Formula	Symmetry	Theory	Result	observed
tetragonal HgSn4Se4	I-42m, no. 121	DFT (r2SCAN)	density 5.26 g/cm³; energy above competing phases 73 meV/atom; cohesive energy 2.96 eV/atom	-
LuGaTe2	Fd-3m	DFT (r2SCAN)	density 6.87 g/cm³; energy above competing phases 113 meV/atom; cohesive energy 3.90 eV/atom	-
AcTe2	P4/nmm	DFT (LDA)	density 8.22 g/cm³; states at Fermi level 0.19 per eV per atom	-
tetragonal CaCu2Ge2	I4/mmm, no. 139	DFT (r2SCAN)	density 6.02 g/cm³; cohesive energy 3.94 eV/atom; states at Fermi level 0.30 per eV per atom	-
rhombohedral sodium tantalate	R3m, no. 160	DFT (r2SCAN)	density 6.80 g/cm³; energy above competing phases 23 meV/atom; cohesive energy 6.39 eV/atom	NaTaO3 (perovskite type, Pnma): density 7.119 g/cm³ (X-ray cell volume)
tetragonal Li5AgSi2	P-4m2, no. 115	DFT (r2SCAN)	density 2.86 g/cm³; energy above competing phases 41 meV/atom; cohesive energy 2.74 eV/atom; states at Fermi level 0.30 per eV per atom	-
orthorhombic KCaBi	Pnma, no. 62	DFT (r2SCAN)	density 4.20 g/cm³; energy above competing phases -64 meV/atom; cohesive energy 2.62 eV/atom	-
RbPaCl6	R-3	r2SCAN+rVV10	density 3.73 g/cm³; energy above competing phases -94 meV/atom; cohesive energy 4.23 eV/atom	-
tetragonal BaAc2CdO5	I4/mcm, no. 140	DFT (r2SCAN)	density 8.22 g/cm³; energy above competing phases 58 meV/atom; cohesive energy 5.56 eV/atom	-
Na3PS4	I-43m	DFT (r2SCAN)	density 2.23 g/cm³; energy above competing phases 6 meV/atom; cohesive energy 3.35 eV/atom	density 2.2 g/cm³ (cubic, approximate value)
orthorhombic Pd2Te	Cmcm, no. 63	vdW-DF-cx	density 9.46 g/cm³; energy above competing phases 92 meV/atom; states at Fermi level 0.62 per eV per atom	-
tetragonal CaRh2Si2	I4/mmm, no. 139	DFT (r2SCAN)	density 6.04 g/cm³; energy above competing phases -115 meV/atom; cohesive energy 5.51 eV/atom; states at Fermi level 0.28 per eV per atom	-
trigonal Li2CdSe2	P3m1, no. 156	r2SCAN+rVV10	density 4.50 g/cm³; energy above competing phases 39 meV/atom; cohesive energy 3.10 eV/atom	-
NaAlSeS	C2/c	DFT (r2SCAN)	density 2.87 g/cm³; energy above competing phases 4 meV/atom; cohesive energy 3.86 eV/atom	-
orthorhombic In(NO2)Cl2	Cmcm, no. 63	rev-vdW-DF2	density 3.02 g/cm³	-
hexagonal Sc6IrSb2	P-62m, no. 189	DFT-PBE	density 5.79 g/cm³; energy above competing phases 4 meV/atom; cohesive energy 4.95 eV/atom; states at Fermi level 1.32 per eV per atom	-
Li2UO4	C2/m	DFT (r2SCAN)	density 5.96 g/cm³; energy above competing phases 21 meV/atom; cohesive energy 5.75 eV/atom	-
hexagonal ScAuGe	P-6m2, no. 187	DFT (r2SCAN)	density 9.36 g/cm³; energy above competing phases 18 meV/atom; cohesive energy 4.53 eV/atom; states at Fermi level 0.14 per eV per atom	-
H2O	Cmc21	r2SCAN+rVV10	density 1.01 g/cm³; energy above competing phases -343 meV/atom; cohesive energy 3.57 eV/atom	density 0.92 g/cm³ (ice XI (orthorhombic)); H2O (ice, P63/mmc): cohesive energy 977.22 kJ/mol (270 K, enthalpy of atomisation from thermochemical data)
trigonal BiSnTe	P-3m1, no. 164	r2SCAN+rVV10	density 7.36 g/cm³; energy above competing phases 41 meV/atom; cohesive energy 2.99 eV/atom; states at Fermi level 0.04 per eV per atom	-
rhombohedral BiAlTe	R-3m, no. 166	r2SCAN+rVV10	density 5.87 g/cm³; energy above competing phases 50 meV/atom; cohesive energy 3.16 eV/atom	-
cubic Zn7Nb2N8	F-43m, no. 216	DFT (r2SCAN)	density 6.09 g/cm³; energy above competing phases 45 meV/atom; cohesive energy 4.02 eV/atom	-
cubic perovskite cesium magnesium chloride	-	r2SCAN+rVV10	density 3.42 g/cm³; energy above competing phases 13 meV/atom; cohesive energy 3.64 eV/atom	CsMgCl3 (hexagonal, CsNiCl3 type, P63/mmc): density 3.09 g/cm³ (single crystal, X-ray density)
orthorhombic La2MgO4	Cmce, no. 64	DFT (r2SCAN)	density 6.32 g/cm³; energy above competing phases 35 meV/atom; cohesive energy 6.44 eV/atom	-